Compound, Space group, System, Functional, Remark, Result
TiRhCuAl, "F-43m, no. 216", "zinc substituting for aluminum, 1 in 8", hybrid DFT (HSE06), doubtful: it includes the strain energy of another functional's geometry, ΔE_sub 1.0 eV
ScZrN2, R-3m, "(11-20) surface, 11.2 Å film", HISS, doubtful: it includes the strain energy of another functional's geometry, surface energy γ 3.2 J m-2
Ga3Al3Sb2PAs3, "Cm, no. 8", -, DFT (PBEsol), doubtful, low-frequency dielectric constant 14
Ba2SrSi3O9, R-3m, -, SevenNet-l3i5+D3(BJ) (machine-learned potential), -, isotropic shear modulus μ (Hill approximation) 85.24 GPa; Young's modulus E in the Hill approximation 211.4 GPa; elastic stiffness coefficient c11 259.4 GPa; elastic stiffness coefficient c12 101.5 GPa; elastic stiffness coefficient c13 32.95 GPa; elastic stiffness coefficient c33 366.7 GPa